When PdNiCuIn (P-1) is calculated with HSE06 (remark: doubtful: the average over energy may be far from the value at the Fermi level itself, and can even change the other way), the density of states within about 0.4 eV of the Fermi energy is 0.247 states/eV per atom.

When GaAl5N4P2 (P3m1) is calculated with r²SCAN, the unit-cell parameter a is 3.338 Å, the lattice parameter c is 16.52 Å, the ρ is 3.360 g/cm^3 and the avg. NN distance r$_{NN}$ is 1.977 Å.

We ran PBEsol on Nb$_3$RuCN$_2$ (Imm2) and found that its E$_f$ is -0.69 eV atom⁻¹.

We ran PBEsol on AgAl$_7$ (Cmmm) (in the CuAl$_7$ lattice) and found that its EPC constant λ is 0.378 and its electronic mean free path at T = 300 K is 15.71 nm.

We ran PBEsol+SOC on VFeCoGa (F-43m) (under biaxial strain of -0.8% in the (001) plane) and found that its net magnetization is 0.24 μB per atom.

When SrMgZnAl (F-43m) (P = 1.5 GPa) is calculated with LDA+U, the lowest optical-branch frequency at the BZ center (negative for an imaginary mode) is 112.9 cm-1.

We ran HSE06 on NbMoPd (P4/nmm) (under biaxial strain of +1% in the (001) plane) (remark: without LO-TO splitting) and found that its ω$_{max}$(Γ) is 278 cm-1.

We ran PET-OMat-S (machine-learned potential) on B4AsP3 (P-43m) and found that its aggregate compressional wave velocity V$_P$ is 9.598 km s⁻¹, its polycrystalline transverse sound velocity is 6.267 km s⁻¹ and its elastic-constant Debye temperature T$_D$ is 886.4 K.

When Y3PtZn2 (P-3m1) (on the lattice of Sc3PtZn2) is calculated with r²SCAN, the density of states within about 0.2 eV of the Fermi energy is 0.511 states/eV per atom, the ħω_p (directional average) is 4.169 eV, the unscreened plasma energy in the basal plane is 4.385 eV, the Drude ħω_p (c-axis component) is 3.699 eV, the orientation-averaged ρλ product is 14.45 10⁻¹⁶ Ω m² and the basal-plane resistivity scaling figure of merit (ρ$_{0λ}$) is 13.47 10⁻¹⁶ Ω m².

We ran PBEsol on HfTiPdCu (P4mm) and found that its calculated E$_{gap}$ is 0.00 eV.

When NiCu2In (P4/mmm) is calculated with optB86b-vdW, the calculated E$_{gap}$ is 0.00 eV.

When Zn$_4$Ag$_3$ (I4/mmm) is calculated with HISS, the cell volume per atom is 15.8 Å³/atom.

We ran PBEsol on TiV$_2$Ru (F-43m) (remark: without LO-TO splitting) and found that its ω$_{max}$(Γ) is 290 cm-1.

When Ti$_2$Mo$_2$Cu (I4/mmm) is calculated with PET-OMat-S (machine-learned potential), the bulk modulus B$_0$ is 160 GPa.

We ran PBEsol+D3 on ordered HgGa$_{0.5}$Al$_{0.5}$ (C2/m) (in the Zn$_2$GaAl lattice) and found that its calculated E$_{gap}$ is 0.00 eV.

We ran PBEsol on MgHfIr$_2$ (Fm-3m) and found that its lowest optical-branch frequency at the BZ center (negative for an imaginary mode) is 155.4 cm-1.

We ran HSE06 on Sc$_3$AgGa$_5$ (P-62m) and found that its density of states within about 0.2 eV of the Fermi energy is 0.360 states/eV per atom.

We ran PET-MAD-S 1.6 (machine-learned potential) on Sr$_2$Au$_4$ZnAgAl$_4$ (C2/m) (P = 2 GPa) and found that its lowest optical-branch frequency at the BZ center (negative for an imaginary mode) is 37.99 cm-1.

When LiTiPtTl (F-43m) is calculated with MS-B86bl, the electron effective mass is 2.96 m_0.

We ran r²SCAN on SrAgO$_2$ (P4/mmm) (+1.6% [001] uniaxial strain, lateral dimensions fixed) and found that its density of states within about 0.2 eV of the Fermi energy is 0.150 states/eV per atom, its mean carrier speed at the Fermi energy is 8.539 10⁵ m/s, its total energy per atom referenced to zero strain is 1.640 meV/atom and its stress along the uniaxial loading direction (positive for tension) is 2.176 GPa.

When HfGe (Pnma) is calculated with LDA, the density of states within about 0.2 eV of the Fermi energy is 0.224 states/eV per atom.

When Lu$_3$AlN (Pm-3m) is calculated with r²SCAN, the bulk modulus B$_0$ is 107 GPa.

When In$_4$NPAs$_2$ (P3m1) (+3% (10-10) biaxial strain, out-of-plane dimension fixed) is calculated with HSE06, the total energy per atom referenced to zero strain is 20.66 meV/atom and the half-trace of the in-plane stress tensor (compression negative) is 4.230 GPa.

We ran PBEsol on RbMgP (P4/nmm) and found that its bulk modulus B$_0$ is 28 GPa.